First-principles data

compound & symmetry & system & theory & remark & result \\
\hline
MgAu5Sn & No. 123 & - & DFT-r2SCAN & - & density of states within about 0.2 eV of the Fermi level 0.354 states/eV per atom \\
HgInBr4 & No. 2 & - & DFT (LDA) & - & electron effective mass 0.74 electron masses \\
V3MnGa2C2 & No. 187 & - & DFT-r2SCAN & - & density 6.556 g/cm³; mean distance to the nearest neighbour 2.178 Å; lattice constant a 2.922 Å; lattice constant c 25.44 Å \\
ZnAt2 & No. 122 & - & DFT-HSE06 & - & computed smallest direct gap 2.848 eV; hole mass (harmonic mean over directions) 0.580 m_e; shear modulus (Hill average) 4.65 GPa; Young's modulus (Hill average) 11.20 GPa; elastic constant C11 11.10 GPa; elastic constant C12 0.33 GPa \\
Ag2B2S3Se & No. 5 & C2 atomic arrangement with 46% mixed pairs & DFT-r2SCAN & - & volume 16.8 Å³ per atom \\
GaAl2S3 & C2/m & - & SevenNet-0+D3(BJ) (machine-learned potential) & - & formation energy -0.82 eV per atom \\
ordered Zn0.5Mg0.5Se & No. 26 & - & PET-OMAD-S (machine-learned potential) & - & lowest optical phonon at the zone centre (negative if imaginary) 44.41 cm⁻¹ \\
WTa2S2Te4 & P3m1 & - & r²SCAN+D3(BJ) & - & density 8.506 g/cm³; mean distance to the nearest neighbour 2.669 Å; lattice constant a 3.466 Å; lattice constant c 21.02 Å; mean distance from the Ta site to its 6 nearest neighbours 2.764 Å \\
In2Ga2NAs3 & No. 156 & - & DFT-PBEsol & - & reflectance at 589 nm 35.06 %; refractive index at 589 nm 3.745; extinction coefficient at 589 nm 0.744; refractive index at 193 nm 1.286; extinction coefficient at 193 nm 2.389 \\
Ba2LuWO6 & P4/mmm & +2% uniaxial strain along [100] & MVS & - & density of states within about 0.2 eV of the Fermi level 0.120 states/eV per atom \\
Ca3HfMn2O9 & P-3m1 & - & DFT-r2SCAN & - & computed smallest direct gap 2.459 eV \\
ReMoO6 & No. 123 & - & SevenNet-l3i5 (machine-learned potential) & - & volume 13.9 Å³ per atom \\
TaTi3C2Al2 & Pmm2 & on the lattice of TaTi3C2Si2 & DFT-r2SCAN & - & density of states within about 0.2 eV of the Fermi level 0.749 states/eV per atom \\
AgCdPS4 & No. 82 & - & PET-OMat-S+D3(BJ) (machine-learned potential) & - & bulk modulus 31 GPa \\
ordered RbI1.5Br0.5 & No. 12 & - & TASK & doubtful & hole mass (harmonic mean over directions) 1.591 m_e \\
Cu2HgAl2S5 & P1 & Cm order with 37% unlike pairs & DFT-HSE06 & doubtful & computed band gap 0.40 eV \\
NbCo3 & No. 166 & - & DFT-PBEsol & - & density of states within about 0.4 eV of the Fermi level 1.102 states/eV per atom \\
FeAlGe & No. 107 & - & SevenNet-0 (machine-learned potential) & without LO-TO splitting & highest zone-center phonon 329 cm⁻¹ \\
HfTiPt9In & I4/mmm & at 2 GPa & SevenNet-0 (machine-learned potential) & - & volume 16.1 Å³ per atom \\
TiPd6Bi & No. 123 & - & DFT-r2SCAN & - & density of states within about 0.2 eV of the Fermi level 0.493 states/eV per atom \\
NiAs-type AlP & No. 194 & -2.25% (11-20) biaxial strain & MN15-L & - & density of states within about 0.2 eV of the Fermi level 0.067 states/eV per atom \\
HfSiC2 & No. 160 & +2.25% [0001] uniaxial strain & DFT-r2SCAN & - & median energy of the optical transitions 4.760 eV; energy relative to the unstrained cell 7.129 meV/atom; uniaxial stress, positive in tension 7.830 GPa \\
LaFe & No. 63 & - & DFT-PBEsol & doubtful: it relaxed to a cell whose proportions differ from the given one's by over 8% & formation energy 0.15 eV per atom \\
HgPb2SnTe4 & No. 10 & - & MACE-MPA-0 (machine-learned potential) & - & bulk modulus 38 GPa \\